Calculated properties

We ran GGA-PBEsol on boundary diffusion of Zn in hcp Ru along the (11-24)[1-100] symmetric tilt boundary (remark: the same calculation in r2SCAN missed its lab check) and found that its relative energy of substitutional Zn, referenced to the most stable Zn state there is 0.00 eV, its relative energy of the substitutional Zn–vacancy pair on Ru sites, referenced to the most stable Zn state there is 1.48 eV and its interstitial or interstitialcy Zn defect energy, with the most stable Zn state there as zero is 0.73 eV.